Q: What does ωB97M-V/SMD//B3LYP-D4 give for the first intermediate of Zr–O bond scission in Zr(OH)3-OZr(OH)3 (ZrO2 cluster model) by aqueous HF2⁻ (2 further explicit waters, etchant at 1 mol/L, a path on which the metal first binds the new group; at this point: with the bond whole and a new group other than water on the metal)?
A: The Wiberg bond index of the Zr–O bond to the leaving group is 0.88, the IAO atomic charge at the Zr centre is 1.78 e, the IAO charge on the leaving O is -0.83 e and the Wiberg bond order (WBO) of the new zirconium–fluorine bond is 0.60.

Task: estimate the ωB97M-V/SMD//B3LYP-D4 result for the third transition state in the aqueous cleavage of the Zr-O bond of Zr(OH)2F-OZr(OH)3 (a cluster model of ZrO2) by HF (3 further explicit waters, etchant at 1 mol/L, a path on which the metal first binds the new group; at this point: Zr-O breaks).
Answer: Wiberg bond index of the Zr–O bond to the leaving group 0.05, IAO atomic charge at the Zr centre 1.85 e and IAO charge on the leaving O -0.84 e

Task: estimate the ωB97M-V/SMD//B3LYP-D4 result for the transition state in the aqueous cleavage of the Zr-O bond of Zr(OH)3-OZr(OH)3 (a cluster model of ZrO2) by acid hydrolysis with H3O⁺ (no further explicit waters, etchant at 1 mol/L, hydrolysis; at this point: Zr-O breaks).
Answer: Wiberg bond index of the Zr–O bond to the leaving group 0.04, IAO atomic charge at the Zr centre 1.89 e and IAO charge on the leaving O -0.82 e